Calculated properties

When the reaction O-H* + MoO2Cl2 → O-MoO2Cl* + HCl at a full inhibitor layer of tris(dimethylamino)(methyl)silane (bound by SiMe(NMe2)3 + H* → SiC5H15N2* + C2H7N; 1.8 per nm²) on a-Al2O3 with a surface OH coverage of 7.2 per nm² (cell footprint 1.11 nm², gas pressure set to 10 Pa) is calculated with transition-state theory on rev-vdW-DF2//r2SCAN+rVV10 (remark: not checked against measurements; one patch of a glass that a learned potential made; other bonds change too; the slab has a lower form; with estimated vibrations), the kB T² d ln k/dT for the reaction from the adsorbed state at 400 °C is 1.17 eV, the log10 of the forward rate constant from the adsorbed state (s⁻¹) at 400 °C is 4.4, the log10 of the reverse rate constant in s⁻¹ at 400 °C is 9.9 and the log10 of the reactive sticking probability at 400 °C is -6.2.
We ran transition-state theory on rev-vdW-DF2//r2SCAN+rVV10 on the reaction [C2H3O2]* + AlMe3 → Me* + [C2H3O2]AlMe2* (AlMe3 = trimethylaluminium) at a full inhibitor layer of acetic acid (bound by AcOH → C2H3O2* + ½ H2; 7.4 per nm²), less one molecule per cell, on bare (110) face of tungsten (cell footprint 1.48 nm², gas pressure set to 10 Pa) (remark: not checked against measurements; from a constrained structure, not a true saddle; the final products' energy is unknown; with estimated vibrations) and found that its lg(r_net / s⁻¹) per site, competing pathways excluded, T = 150 °C is -32.0, its lg(r_net / s⁻¹) per site, competing pathways excluded, T = 250 °C is -26.3 and its lg(r_net / s⁻¹) per site, competing pathways excluded, T = 350 °C is -22.3.
We ran HSE06 on r2SCAN geometries on an O atom (bonded to 2 Ga and 1 Zn at 1.83 to 1.97 Å) in amorphous InGaZnO4 of low density (5.53 g/cm³) (defect-free, quenched sample 2) (remark: such values missed their lab check; a learned potential made the glass) and found that its NQCC C_Q for ¹⁷O is 5.77 MHz.
We ran transition-state theory on r2SCAN+rVV10 on the reaction Si-O + H2 → Si-H + H-O of one molecule with one Si-O bond in amorphous organosilicate dielectric (SiCOH) containing one -CH3 group per silicon atom (simulated as Si22C22O33H66) (cleavage of one 1.63 Å bond chosen for a low-lying product, between an attacked Si bonded to 3 O and 1 C and a leaving O bridging 2 Si at an angle of 135°) (remark: not checked against measurements; the glass is a bond-switching model; no tunnelling or back reaction) and found that its decadic logarithm of the kinetic prefactor in s⁻¹ with the zero-point vibrational term at 25 °C is 12.2, its base-10 logarithm of the unimolecular rate constant in s⁻¹ for reaction of the pre-reactive complex at 400 °C is -5.1, its log10 of the rate in s⁻¹, normalized per bond, at the equilibrium gas loading for 1 bar and 400 °C is -12.7, its decadic logarithm of the kinetic prefactor in s⁻¹ with the zero-point vibrational term at 400 °C is 11.9, its base-10 logarithm of the unimolecular rate constant in s⁻¹ for reaction of the pre-reactive complex at 900 °C is 2.0 and its log10 of the rate in s⁻¹, normalized per bond, at the equilibrium gas loading for 1 bar and 900 °C is -4.5.
We ran RPBE on hydrogen interstitial at the coincident-site interface joining the tetragonal polymorph of MoSi2(110) to the Ti-terminated TiN(111) face (1 solute per 0.71 nm², 4:9 surface unit cell match, twist angle 0.1°, TiN strain 0.9% and 0.6%) (remark: the same calculation in r2SCAN missed its lab check; an idealized interface, with no sites tried inside the TiN; the conductor would break within itself first) and found that its Rice-Wang change in work of separation per solute atom, solute on the TiN fracture surface (negative if embrittling) is -1.20 eV.
We ran LAK on r2SCAN geometries on a Zn atom (bonded to 4 O; 3.27 Å from the defect) at an O vacancy holding one H (charge -1; as H on metal; the missing O was bonded to 1 In and 2 Ga; nearest metals Ga at 1.8 Å, In at 2.1 Å, Ga at 2.7 Å, In at 3.2 Å and Zn at 3.3 Å) in amorphous phase of In-Ga-Zn-O with 2:1:1 cation stoichiometry (remark: such values missed their lab check; a learned potential made the glass; it may ionize in a larger cell; metals trap two of the electrons, and in HSE06 such forms are almost never as stable as charge +1; includes a lasting rearrangement of the glass) and found that its zinc-67 quadrupolar coupling C_Q is 30.2 MHz.
When the initial uptake of MoCl5 after the inhibitor aniline (100 Pa; a full layer wherever it stays) on bare (100) face of TiN vs. amorphous SiO2 with 4.1 OH per nm² (precursor pressure of 10 Pa) is calculated with transition-state theory on optB88-vdW//r2SCAN+rVV10 (no better than guessing on published processes) (remark: r2SCAN+rVV10 missed its lab check on sticking probabilities; first steps on ideal surfaces, not a film's selectivity; one patch of a glass that a learned potential made; the limits are for a further step that takes 1 s or no time; the slab has a lower form; this approach missed its lab check on selectivity; uptake on SiO2 may be too low; uptake on TiN(100) is rough), the lower-bound log₁₀ uptake-rate ratio, TiN(100)/SiO2, at 400 °C is -8.9, the lower-bound log₁₀ uptake-rate ratio, TiN(100)/SiO2, at 550 °C is -10.1, the upper limit of the base-10 logarithm of the uptake rate on TiN(100) relative to SiO2 at 400 °C is -7.3 and the upper limit of the base-10 logarithm of the uptake rate on TiN(100) relative to SiO2 at 550 °C is -6.1.
When the reaction TaH3(cyclo[CCHCHCHCH])(Cp)* → TaH3(Cp)* + cyclo[CCHCHCHCH]* on Si-terminated TaSi2(10-12) is calculated with harmonic transition-state theory on RPBE//rev-vdW-DF2 (remark: the barrier may be too low, as DFT didn't follow the whole path), the log10 k_fwd (s⁻¹) at 200 °C is 7.4, the log10 k_fwd (s⁻¹) at 300 °C is 8.4 and the log10 k_fwd (s⁻¹) at 400 °C is 9.2.
When the gas-phase ion-pair formation e⁻ + InMe(OSiMe3) → In(OSiMe3)⁺ + CH3⁻ + e⁻ is calculated with PBE0-D3(BJ)//ωB97X-D3(BJ) (remark: not checked against measurements), the thermodynamic energy threshold E_thr at 0 K is 8.98 eV.
When the reaction SiH3Cl(g) → SiH2Cl* + H* (dissociative adsorption; SiH2Cl goes to the Si rest atom and H to the Si adatom) at an adatom and the nearest rest atom (bare Si and bare Si) on clean Si(111)-2×2 with adatoms (calculated in a cell of 1.54 square nanometers) is calculated with r2SCAN+rVV10, the Si-Si distance at the transition state (a bond that the reaction forms) is 2.46 Å, the TS bond length of the new H-Si bond is 2.34 Å and the saddle-point distance R(Si···H) of the bond broken in the reaction is 1.57 Å.
We ran PBEsol on wurtzite GaN with Mg on 16.7% of the cation sites and Si on 16.7% of the cation sites ((0001) film at +2% biaxial strain, one quasi-random Ga32Mg8Si8N48 cell) (remark: not checked against measurements) and found that its longitudinal bulk acoustic wave velocity along the c axis, open circuit is 7.93 km s⁻¹.
When I⁻ production by DEA to gas-phase ZrI2 with ZrI as the neutral fragment is calculated with r2SCAN-D4//ωB97X-D3(BJ) (remark: not checked against measurements; a ground state's spin is unsure), the thermodynamic energy threshold E_thr at 0 K is 0.80 eV.
We ran r2SCAN+rVV10 on the reaction Ru(tmm)(CO)3 → Ru(tmm)(CO)2* + CO* (Ru(tmm)(CO)3 = tricarbonyl(trimethylenemethane)ruthenium) at a full inhibitor layer of benzenethiol (bound by PhSH → C6H5S* + ½ H2; 2.8 per nm²), less one molecule per cell, on bare TiN(100) (1.78 nm² cell) (remark: not checked against measurements; a spectator ligand has slipped on or left its metal; an unconfirmed saddle; its electronic state is in doubt) and found that its activation barrier from the adsorbed state is 1.52 eV.
When the gas-phase reaction HfCl4 + cyclo[NHSiH2NHSiH2] → Hf(NHSiH2NHSiH2Cl)Cl3 (second reactant: a molecular model of a silazane ring of two Si; surface modeled: silicon nitride) is calculated with PBE0-D3(BJ)//ωB97X-D3(BJ) (remark: not checked against measurements; the new group bends back onto the metal, which a surface may not allow; a structure keeps a stray imaginary mode), the heat of reaction ΔH at 298 K is -104.9 kJ/mol.
When an In atom occupying a C lattice site in 3C-SiC [F-43m] (300 K, defect conc. 1E20/cm3, q = +2, 3 unpaired e⁻, relaxation-time approx., excl. free-carrier scattering) is calculated with PBEsol (partly with r2SCAN force constants) + T-matrix and Boltzmann transport (remark: the same calculation in r2SCAN missed its lab check on dopants that give free carriers; the defect's scattering is probably a little low; leaves out scattering by the defect's spin or reorientation; may not be converged in the phonon mesh; from a small supercell, whose images affect the defect strongly), the upper cutoff frequency for 50% of the cumulative phonon thermal conductivity is 4.5 THz and the phonon mean free path ℓ at which the normalised accumulated κ is 50% is 210 nm.
When the transformation of Si(NH2)4 plus H3PO4 into NH3 plus Si(NH2)3(OP(O)(OH)2) under aqueous conditions (undissociated species, c = 1 mol/L, pure H2O as implicit solvent only) is calculated with DLPNO-CCSD(T)/CBS//B3LYP-D4 plus ωB97M-V/SMD solvation (remark: checked against only a few measurements), the ΔG_rxn at 25 °C is -85.3 kJ/mol.